Simulation summary

Formula	Space group	Case	Functional	Remark	Result
HfS6SnTi	Cm	-	PET-OMat-S+D3(BJ) (machine-learned potential)	-	formation energy -1.17 eV/atom
(110) Al2InTi3 surface	P4/mmm	8.1 Å film	HSE06	doubtful: it includes the strain energy of another functional's geometry	surface energy 1.72 J/m2
C3Hf2N4Zr5	Cm	neutral zirconium vacancy (site 2 of 5), 42-atom cell, from the pure elements	HSE06	doubtful: it includes the strain energy of another functional's geometry	formation energy 6.27 eV
(100) Co7V3 surface	C2/m	18.6 Å film	PBEsol	doubtful: the cells may be in different spin or electronic states, so their differences needn't come from the stated change	work function 4.11 eV